Simulation summary

| Compound | Symmetry | System | Theory | Result |
|---|---|---|---|---|
| Mg2HfB6 | P6/mmm | spin-orbit: if heavy | Eliashberg theory (on r²SCAN's linear response, with PBEsol's spin-orbit correction) | clean-limit coherence length (r2SCAN, with any SOC correction) 491 nm; relative spread of the superconducting gap over the Fermi surface (r2SCAN, with any SOC correction) 472 %; λ⟨ω²⟩ (r2SCAN, with any SOC correction) 1611 meV² |
| GeSbTe3 | #160 | spin-orbit: if heavy | Eliashberg theory (on r²SCAN's linear response, with PBEsol's spin-orbit correction) | clean-limit coherence length (r2SCAN, with any SOC correction) 441 nm; λ⟨ω²⟩ (r2SCAN, with any SOC correction) 53 meV² |
| Hf3ZnN (hafnium zinc nitride) | #63 | - | Eliashberg theory (on r²SCAN's linear response, with PBEsol's spin-orbit correction) | clean-limit coherence length (r2SCAN, with any SOC correction) 365 nm; λ⟨ω²⟩ (r2SCAN, with any SOC correction) 240 meV²; logarithmic average phonon frequency ω_log in r2SCAN, including any spin-orbit correction 15.1 meV |
| Ta2MoTcNi2B4 | #25 | spin-orbit: if heavy | Eliashberg theory (on r²SCAN's linear response, with PBEsol's spin-orbit correction) | clean-limit coherence length (r2SCAN, with any SOC correction) 1057 nm; λ⟨ω²⟩ (r2SCAN, with any SOC correction) 533 meV² |
| La3BiO | Pm-3m | - | Eliashberg theory (on r²SCAN's linear response, with PBEsol's spin-orbit correction) | clean-limit coherence length (r2SCAN, with any SOC correction) 31 nm; electron–phonon coupling constant times mean square phonon energy 250 meV²; logarithmic average phonon frequency ω_log in r2SCAN, including any spin-orbit correction 8.7 meV |
| tetragonal PdBi2 | - | spin-orbit: if heavy | Eliashberg theory (on r²SCAN's linear response, with PBEsol's spin-orbit correction) | clean-limit coherence length (r2SCAN, with any SOC correction) 40 nm; relative spread of the superconducting gap over the Fermi surface (r2SCAN, with any SOC correction) 26 %; λ⟨ω²⟩ (r2SCAN, with any SOC correction) 65 meV² |
| TaSi2P4 | #160 | spin-orbit: if heavy | Eliashberg theory (on r²SCAN's linear response, with PBEsol's spin-orbit correction) | clean-limit coherence length (r2SCAN, with any SOC correction) 40 nm; relative spread of the superconducting gap over the Fermi surface (r2SCAN, with any SOC correction) 89 %; λ⟨ω²⟩ (r2SCAN, with any SOC correction) 330 meV² |
| ThPa3C4 | Cmmm | spin-orbit: if heavy | Eliashberg theory (on r²SCAN's linear response, with PBEsol's spin-orbit correction) | clean-limit coherence length (r2SCAN, with any SOC correction) 22 nm; relative spread of the superconducting gap over the Fermi surface (r2SCAN, with any SOC correction) 73 %; λ⟨ω²⟩ (r2SCAN, with any SOC correction) 693 meV² |
| Ba4PbBi5 | C2/m | spin-orbit: if heavy | Eliashberg theory (on r²SCAN's linear response, with PBEsol's spin-orbit correction) | clean-limit coherence length (r2SCAN, with any SOC correction) 52 nm; relative spread of the superconducting gap over the Fermi surface (r2SCAN, with any SOC correction) 50 %; λ⟨ω²⟩ (r2SCAN, with any SOC correction) 42 meV² |
| HfTiN2 (hafnium titanium nitride) | #166 | spin-orbit: if heavy | Eliashberg theory (on r²SCAN's linear response, with PBEsol's spin-orbit correction) | clean-limit coherence length (r2SCAN, with any SOC correction) 50 nm; relative spread of the superconducting gap over the Fermi surface (r2SCAN, with any SOC correction) 46 %; λ⟨ω²⟩ (r2SCAN, with any SOC correction) 1090 meV² |